Within r2SCAN meta-GGA, a N–F defect pair (N_{Si}–F_{i}) in diamond cubic silicon (charge 0, C1 but nearly Cs symmetry, local vibrational mode: the highest of 3, mainly a stretch of Si-F) is found to have a share of the mode's kinetic energy (on the defect's F) of 0.64, a share of the mode's kinetic energy (on a Si 1.61 Å from the defect's F) of 0.33, a share of the mode's kinetic energy (on the defect's N) of 0.02 and an angle of the motion from a ⟨111⟩ direction (for the defect's F) of 5 degrees.
Within r2SCAN meta-GGA, Si on C's site next to interstitial H in 4H-SiC (P63mc) (4H polytype, charge -1, Cs symmetry, local vibrational mode: the 3rd highest of 3) is found to have a share of the mode's kinetic energy (on the defect's H) of 0.94 and an angle of the motion from the c axis (for the defect's H) of 18 degrees.